First-principles data

r2SCAN+D4 gives ZrHfSe2S4 (space group Pm, No. 6) a density-of-states mass of the electrons of 1.12 mₑ, an electrons' least distance to the next band, among the states near their edge of 0.69 eV, an electron mass in the lightest direction of 0.10 mₑ, an electron mass in the heaviest direction of 10.11 mₑ, an electrons' distance to the next band at their edge of 0.85 eV and a density-of-states mass of the holes of 4.26 mₑ.
r2SCAN predicts that K2Mn2AsP (space group P4mm) has a density-of-states mass of the electrons of 2.40 mₑ, an electron mass in the lightest direction of 1.40 mₑ, an electron mass in the heaviest direction of 2.03 mₑ, an electrons' distance to the next band at their edge of 0.05 eV, a density-of-states mass of the holes of 2.58 mₑ and a hole mass in the lightest direction of 0.52 mₑ.
r2SCAN+rVV10 predicts that Li2OHF (space group I4mm, No. 107) has a density-of-states mass of the electrons of 0.77 mₑ, an electron mass in the lightest direction of 0.78 mₑ, an electron mass in the heaviest direction of 0.79 mₑ, an electrons' distance to the next band at their edge of 4.66 eV, a density-of-states mass of the holes of 14.87 mₑ and a hole mass in the lightest direction of 10.31 mₑ.
r2SCAN gives cubic AgCs2SbCl6 a density-of-states mass of the electrons of 0.93 mₑ, an electron mass in the lightest direction of 0.37 mₑ, an electron mass in the heaviest direction of 0.37 mₑ, an electrons' distance to the next band at their edge of 2.05 eV, a density-of-states mass of the holes of 1.19 mₑ and a hole mass in the lightest direction of 0.44 mₑ.